At the LDA level, a slab model of the (110) surface of BiPdCa (thickness of about 7 Å, with substitution of the outermost Ca by La) shows a work function Φ of 3.83 eV.
At the mBEEF level, tetragonal PbTe₂ (space group #140) shows a mean density of states in a window of roughly ±0.4 eV centred on EF of 0.123 states/eV per atom.
According to PBEsol, the (10-10) surface of CdCN2 (space group R-3m) (5.1 Å film) has a work function Φ of 4.71 eV.
According to r2SCAN, rhombohedral SnLiS₂ (space group #166) has a ΔHf of -0.84 eV atom⁻¹.
According to PBEsol, Ca6In2O (space group Fm-3m) (remark: doubtful) has a mean density of states in a window of roughly ±0.4 eV centred on EF of 0.714 states/eV per atom.
At the r2SCAN level, the orthorhombic Ni₅Pt₂Mn₃(110) surface (space group #47) (4.2 Å thick film) shows an average nearest-neighbor distance of 2.474 Å, a vertical distance between the film's topmost and bottommost nuclei of 2.336 Å and a minimum atomic pair distance r_min of 2.425 Å.
At the HSE06 level, neutral Ru on the W site in orthorhombic RuWNbTi (space group #47) (32-atom simulation cell, with respect to the elemental phases) (remark: doubtful: it includes the strain energy of another functional's geometry) shows a ΔEf of -1.77 eV.
According to rMS-RPBEl, cubic InCuAuY (space group #216) has a mean density of states in a window of roughly ±0.2 eV centred on EF of 0.373 states/eV per atom and an average band velocity magnitude at EF of 7.315 10⁵ m/s.
According to rMGGAC, a neutral Ta vacancy (site 2 of 2) in Ta4InC2P (space group P-6m2) (32-atom cell) has a mean density of states in a window of roughly ±0.4 eV centred on EF of 0.324 states/eV per atom.
According to PET-MAD-S 1.6 (machine-learned potential), the hexagonal BiZnFr(11-20) surface (space group #187) (4.7 Å thick film) has a specific surface energy of 0.30 J/m².
At the LDA level, Sb replacing S (site 1 of 4) in monoclinic HgAgPS₄ (space group #7) (on 1 of 16 sublattice sites) shows a total spin magnetic moment of the cell of 1 μB and a max. atomic spin moment ms of 0.567 μB.
According to PBEsol, the monoclinic Sn₄Pb₂S₃Se₃(110) surface (space group #10) (7.2 Å thick film) has an electron affinity (EA) of 4.46 eV.
At the MACE-MPA-0 (machine-learned potential) level, neutral Ag on the Co site in tetragonal Cu₃AgCo (space group #107) (25-atom simulation cell, with respect to the elemental phases) shows a ΔEf of 0.01 eV.
At the LDA level, WPd5Pt3 (space group Imm2) (remark: doubtful: it includes the strain energy of another functional's geometry) shows a ΔHf of -0.18 eV atom⁻¹.
According to PBEsol, the (100) surface of In3Ga2P5 (space group C2) (13.5 Å film) has an ionization potential of 4.69 eV.
At the PBEsol level, rhombohedral Ta₂₅Ca₂C₂₇ (space group #166) (well-separated dopants) (remark: doubtful) shows a pair interaction energy E_int (negative values indicate attraction) of -0.046 eV.
According to SCAN, triclinic Ga₃AlY₄O₁₂ (space group #2) (remark: doubtful: it includes the strain energy of another functional's geometry) has a ΔHf of -3.23 eV atom⁻¹.
According to r2SCAN, orthorhombic Cu₃NiRuCo₂ (space group #42) has a cell length a of 3.612 Å, a lattice parameter b of 3.614 Å, a c of 24.83 Å, a volumetric mass density of 9.596 g/cc, an average nearest-neighbor distance of 2.492 Å and an average distance between Ni and its 12 nearest neighbours of 2.496 Å.
According to PBEsol, a neutral Ca monovacancy (site 3 of 4) in orthorhombic Sn₂Ca₇GeN₂ (space group #65) (24-atom simulation cell, with respect to the elemental phases) has a ΔEf of 3.27 eV.
According to r2SCAN+SOC, the orthorhombic MgBaS₂(100) surface (space group #62) (10.7 Å thick film) (remark: doubtful: it includes the strain energy of another functional's geometry) has a specific surface energy of 0.64 J/m².
At the r2SCAN level, a neutral Ta monovacancy (9-fold site) in orthorhombic Ta₂Si (space group #62) (24-site supercell, μ_Si at the Si-rich limit) shows a ΔEf of 2.81 eV.
At the PBEsol level, a slab model of the (010) surface of Ga₂PtCa (thickness of about 10 Å, with substitution of the outermost Ca by Ba) (remark: doubtful) shows a mean density of states in a window of roughly ±0.2 eV centred on EF of 0.487 states/eV per atom.
At the r2SCAN level, the monoclinic La₆PAs₅(010) surface (space group #12) (6.5 Å thick film) shows a mean density of states in a window of roughly ±0.2 eV centred on EF of 0.494 states/eV per atom.
According to HSE06, a neutral Zn vacancy (site 2 of 3) in Ba2Au3Zn4Al (space group P-4m2) (40-atom cell) has a mean density of states in a window of roughly ±0.4 eV centred on EF of 0.426 states/eV per atom.